Compound	Symmetry	Method	States at the Fermi level [per eV per atom]
trigonal Hf$_{3}$GaCN	P$\bar{3}$m1, trigonal	DFT-r2SCAN	0.30
orthorhombic La$_{3}$Cu$_{4}$Zn$_{4}$	Immm, orthorhombic	DFT-r2SCAN	0.61
ScCuZn3	P21/m	DFT-r2SCAN	0.41
Yb3Pd2Ga9	Immm	DFT-r2SCAN	0.56